DFT results

With DFT-r2SCAN, we obtain for ordered Sc$_{0.75}$In$_{0.25}$N (I4/mmm) (pressurized to 1.5 GPa) a change in cell volume of -0.717 %.